DFT results

Formula, Symmetry, Case, Functional, "Bond distance r_Ge–B (bond with the largest elongation, ε_tensile = 0%) [Å]", "Bond distance r_Ge–B (bond with the largest elongation, ε_tensile = 1%) [Å]", "Bond distance r_Ge–B (bond with the largest elongation, ε_tensile = 2.5%) [Å]", "Bond distance r_Ge–B (bond with the largest elongation, ε_tensile = 5%) [Å]", "Bond distance r_Ge–B (bond with the largest elongation, ε_tensile = 7.5%) [Å]", "Bond distance r_Ge–B (bond with the largest elongation, ε_tensile = 10%) [Å]"
Ge, Fd-3m, "ordered alloy with B on 1 of 16 Ge sites, neutral Ge15B cell of symmetry F-43m, in tension along [111], other stresses relaxed", DFT-r2SCAN, 2.176, 2.192, 2.217, 2.265, 2.324, 2.398